rubidium lithium oxide Rb<sub>7</sub>LiO<sub>4</sub> in P-43m by PBEsol (remark: doubtful: the cell and its end members may not have kept one structure) => mixing enthalpy with respect to Fm-3m Li<sub>2</sub>O and Fm-3m Rb<sub>2</sub>O 142.3 meV per atom